We ran vdW-DF2 on a (1 0 0)-oriented Al1 Hg2 K1 S4 surface (I222) (12.8 Å film) and found that its calculated band-gap energy is 1.89 eV.
We ran MS0 on a slab cut parallel to the (100) plane of C4 Ta1 V5 (about 12 Å thick (on the ordered crystal's own axes), with Nb for the outermost V) and found that its N(E) within ~0.2 eV of EF is 0.529 states/eV per atom.
When Ag2 Hf1 Ti1 (P4mm) is calculated with PBEsol+DMFT, the maximum dynamically screened moment of a d shell in the paramagnetic state is 0.140 Bohr magnetons and the highest instantaneous on-site magnetic moment of the d electrons is 1.666 Bohr magnetons.
We ran r²SCAN+rVV10 on Ta_W in Cl4 O1 W1 (I4) (1 in 5) and found that its unit-cell edge length a is 8.446 Å, its lattice constant c is 3.885 Å, its average distance from the dopant atom to the nearest neighboring atom is 1.806 Å and its relative change in mean atomic volume is 0.742 %.
We ran LDA on Ag2 Al1 B1 O4 (I-4) and found that its calculated direct gap Eg,dir is 1.120 eV.
When a (1 0 0)-oriented Co2 Ga2 Sr1 surface (I4/mmm) (4.1 Å film) is calculated with HSE06, the magnetic moment per atom is 0.70 μ_B/atom.
When Bi1 Pb1 Ru1 (Fdd2) is calculated with SOGGA, the formation energy from the elements is 0.26 eV atom⁻¹.
We ran PBEsol on Zn_Ir in CsCl-type IrAl (1 in 16) and found that its N(E) within ~0.4 eV of EF is 0.244 states/eV per atom.